Simulation summary

[r2SCAN+rVV10] As1 Hg1 S2 (C2): mean atomic volume = 24 Å³ per atom